Calculations on AlFI2(ads) → AlFI(ads) + I(ads) on NiAl(110) with mixed Al/Ni termination with r²SCAN+rVV10//rev-vdW-DF2 (remark: the same calculation in rev-vdW-DF2 missed its lab check; a bond is so stretched that an adsorbate may be little more than its pieces) yield an intrinsic activation energy of the surface step, from the adsorbed reactant of 0.22 eV.

Calculations on the reaction Mo(N(CH3)2)3(NH2)* → Mo(N(CH3)2)3(NH)* + H* on Mo/N-terminated β-Mo2N(001) with rev-vdW-DF2 (remark: this method missed its lab check) yield an intrinsic activation energy of the surface step, from the adsorbed reactant of 0.89 eV.

With optB88-vdW//rev-vdW-DF2, we obtain for *WH2 → *WH + *H over W(110) (remark: the same calculation in rev-vdW-DF2 missed its lab check) an intrinsic activation energy of the surface step, from the adsorbed reactant of 0.59 eV.

With rev-vdW-DF2, we obtain for the reaction Al(N(CH3)2)(CH3)2* → Al(CH3)2* + N(CH3)2* on Mo(110) (remark: this method missed its lab check) an intrinsic activation energy of the surface step, from the adsorbed reactant of 0.42 eV and a transition-state energy relative to the gas-phase reactant of -2.02 eV.

With rev-vdW-DF2, we obtain for Al(C2H5)Br2(ads) → Al(C2H5)Br(ads) + Br(ads) on Al3Sc(111) with mixed Al/Sc termination (remark: this method missed its lab check) an intrinsic activation energy of the surface step, from the adsorbed reactant of 0.10 eV and a transition-state energy relative to the gas-phase reactant of -1.95 eV.

With r²SCAN+rVV10//rev-vdW-DF2, we obtain for the reaction Ru(C6H6)(chd)* → Ru(cyclo[CCHCHCHCHCH])(chd)* + H* on Ru(10-15) (chd: 1,3-cyclohexadiene) (remark: the same calculation in rev-vdW-DF2 missed its lab check) an intrinsic activation energy of the surface step, from the adsorbed reactant of 0.24 eV and a transition-state energy relative to the gas-phase reactant of -4.44 eV.

With optB88-vdW//rev-vdW-DF2, we obtain for the surface reaction CH3C(O)2CHC(CH3)O(ads) → acac(ads) + O(ads) on Rh(111) (acac: acetylacetonate) (remark: the same calculation in rev-vdW-DF2 missed its lab check) an intrinsic activation energy of the surface step, from the adsorbed reactant of 0.16 eV.

With optB88-vdW//rev-vdW-DF2, we obtain for surface decomposition of Si2Cl6* to SiCl2SiCl3* + Cl* on the Si termination of CoSi2(111) (remark: the same calculation in rev-vdW-DF2 missed its lab check) an intrinsic activation energy of the surface step, from the adsorbed reactant of 0.93 eV and a transition-state energy relative to the gas-phase reactant of 0.28 eV.

Calculations on the reaction Ti(HI)N* → TiN* + HI* on N/Ti-terminated TiN(100) with r²SCAN+rVV10//rev-vdW-DF2 (remark: the same calculation in rev-vdW-DF2 missed its lab check; the top lies below the separated reactants or products) yield an intrinsic activation energy of the surface step, from the adsorbed reactant of 0.38 eV.

With optB88-vdW//rev-vdW-DF2, we obtain for dissociation of adsorbed CH3CHCH2 into CH3CHCH* and H* on Si-terminated t-MoSi2(112) (tetragonal) (remark: the same calculation in rev-vdW-DF2 missed its lab check; the surface itself rearranges) an intrinsic activation energy of the surface step, from the adsorbed reactant of 1.25 eV and a transition-state energy relative to the gas-phase reactant of -0.01 eV.

Calculations on the reaction AlH2Cl* → AlHCl* + H* on Al/Co-terminated CoAl(110) with RPBE//rev-vdW-DF2 yield an intrinsic activation energy of the surface step, from the adsorbed reactant of 0.00 eV and a transition-state energy relative to the gas-phase reactant of -2.95 eV.

Calculations on surface decomposition of SiClCH3* to SiCH3* + Cl* on the Si termination of Mo3Si(110) with r²SCAN+rVV10//rev-vdW-DF2 (remark: the same calculation in rev-vdW-DF2 missed its lab check) yield an intrinsic activation energy of the surface step, from the adsorbed reactant of 0.39 eV.

Calculations on Ta(HBr)(NH2)Br2* dissociation into Ta(NH2)Br2* + HBr* on the nitrogen-terminated (10-11) surface of ε-TaN with r²SCAN+rVV10//rev-vdW-DF2 (remark: the same calculation in rev-vdW-DF2 missed its lab check; only an estimate, as no saddle converged; the top lies below the separated reactants or products) yield an intrinsic activation energy of the surface step, from the adsorbed reactant of -0.07 eV.

Calculations on H elimination from cyclo[CCHCHCHCHCH]* to give cyclo[CCCHCHCHCH]* + H* on the Si-terminated (112) face of tetragonal WSi2 with optB88-vdW//rev-vdW-DF2 (remark: the same calculation in rev-vdW-DF2 missed its lab check) yield an intrinsic activation energy of the surface step, from the adsorbed reactant of 1.71 eV.

With r²SCAN+rVV10//rev-vdW-DF2, we obtain for CH3C(C)(CH3)NH2* dissociation into CH3C(C)CH3* and NH2* on Ir(111) (remark: the same calculation in rev-vdW-DF2 missed its lab check) an intrinsic activation energy of the surface step, from the adsorbed reactant of 1.09 eV.

With optB88-vdW//rev-vdW-DF2, we obtain for surface decomposition of CH3CCH* to CH2CCH* + H* on the Al termination of RuAl(100) (remark: the same calculation in rev-vdW-DF2 missed its lab check; the program warned about an electronic state) an intrinsic activation energy of the surface step, from the adsorbed reactant of 1.52 eV.

With rev-vdW-DF2, we obtain for the reaction cyclo[CH(SiH)CHCHCHCH]* → cyclo[CH(Si)CHCHCHCH]* + H* on Co/Si-terminated CoSi(100) (remark: this method missed its lab check) an intrinsic activation energy of the surface step, from the adsorbed reactant of 0.38 eV.

Calculations on the H-elimination step cyclo[CH(CH2CH3)CH2CH2CH2CH2]* → cyclo[C(CH2CH3)CH2CH2CH2CH2]* + H* on an Ni(111) slab with r²SCAN+rVV10//rev-vdW-DF2 (remark: the same calculation in rev-vdW-DF2 missed its lab check) yield an intrinsic activation energy of the surface step, from the adsorbed reactant of 1.11 eV and a transition-state energy relative to the gas-phase reactant of 0.22 eV.

With r²SCAN+rVV10//rev-vdW-DF2, we obtain for surface decomposition of CH3CCH3* to CH3CCH2* + H* on the Al termination of Al3Ti(110) (remark: the same calculation in rev-vdW-DF2 missed its lab check) an intrinsic activation energy of the surface step, from the adsorbed reactant of 1.22 eV.

With rev-vdW-DF2, we obtain for the splitting of adsorbed SiClN(CH3)2 into adsorbed SiN(CH3)2 and one chlorine adatom on the silicon-terminated (210) face of TiSi (axis lengths b < c < a) (remark: this method missed its lab check) an intrinsic activation energy of the surface step, from the adsorbed reactant of 0.09 eV.

With r²SCAN+rVV10//rev-vdW-DF2, we obtain for the reaction Me-amd* → CH3NC(CH3)NCH2* + H* on Ni/Si-terminated NiSi(111) (Me-amd: N,N'-dimethylacetamidinate) (remark: the same calculation in rev-vdW-DF2 missed its lab check) an intrinsic activation energy of the surface step, from the adsorbed reactant of 1.45 eV.

Calculations on the reaction Si2H6* → 2 SiH3* on Si-terminated C54-TiSi2(111) precovered with 3.7 N(CH3)2 per nm² (slab area 1.36 × 10⁻¹⁴ cm² per cell) with rev-vdW-DF2 (remark: this method missed its lab check on clean surfaces' barriers; an adsorbed state may be short-lived; it may split as it lands; the layer rearranges into a higher form than its reference, and a lower one may exist) yield an intrinsic activation energy of the surface step, from the adsorbed reactant of 0.79 eV.

Calculations on the reaction Al(CH3CH(CH2)CH3)2(CH3)* → Al(CH3CH(CH2)CH3)(CH3)* + CH3CH(CH2)CH3* on Al-terminated Al3Ta(110) with optB88-vdW//rev-vdW-DF2 (remark: the same calculation in rev-vdW-DF2 missed its lab check; a bond is so stretched that an adsorbate may be little more than its pieces; the saddle has no imaginary mode on a rigid slab; the path may not begin at the reactant's pose) yield an intrinsic activation energy of the surface step, from the adsorbed reactant of 0.34 eV.

With r²SCAN+rVV10//rev-vdW-DF2, we obtain for the reaction Pt(cyclo[CH2CH2CHCHCH2CHCHCH])(CH3)2* → Pt(CH3)2* + cyclo[CH2CH2CHCHCH2CHCHCH]* on Si-terminated PtSi(011) (axes b < a < c) (remark: the same calculation in rev-vdW-DF2 missed its lab check; the saddle is mainly another motion than the bond's breaking) an intrinsic activation energy of the surface step, from the adsorbed reactant of 1.14 eV.

Calculations on *CH3C(C)O → *CH3CC + *O over Cu(111) with r²SCAN+rVV10//rev-vdW-DF2 (remark: the same calculation in rev-vdW-DF2 missed its lab check) yield an intrinsic activation energy of the surface step, from the adsorbed reactant of 1.06 eV.

Calculations on surface decomposition of CNH* to CN* + H* on the Si termination of Mo5Si3(110) with r²SCAN+rVV10//rev-vdW-DF2 (remark: the same calculation in rev-vdW-DF2 missed its lab check) yield an intrinsic activation energy of the surface step, from the adsorbed reactant of 0.78 eV.

With rev-vdW-DF2, we obtain for *NH3 → *NH2 + *H over Co(0001) (remark: this method missed its lab check) an intrinsic activation energy of the surface step, from the adsorbed reactant of 1.14 eV and a transition-state energy relative to the gas-phase reactant of 0.23 eV.

Calculations on the reaction SiCl3CH3* → CH3* + SiCl3* on Ni-terminated δ-Ni2Si(100) (axes b < a < c) with r²SCAN+rVV10//rev-vdW-DF2 (remark: the same calculation in rev-vdW-DF2 missed its lab check) yield an intrinsic activation energy of the surface step, from the adsorbed reactant of 0.86 eV and a transition-state energy relative to the gas-phase reactant of -0.39 eV.

Calculations on the decomposition AlHBr2* → AlBr2* + H* over Al-terminated γ-TiAl(110) with RPBE//rev-vdW-DF2 yield an intrinsic activation energy of the surface step, from the adsorbed reactant of 0.22 eV and a transition-state energy relative to the gas-phase reactant of -1.22 eV.

With optB88-vdW//rev-vdW-DF2, we obtain for HF* + * → F* + H* on Si-terminated NiSi2(111), with * a surface site (remark: the same calculation in rev-vdW-DF2 missed its lab check) an intrinsic activation energy of the surface step, from the adsorbed reactant of 0.51 eV and a transition-state energy relative to the gas-phase reactant of 0.30 eV.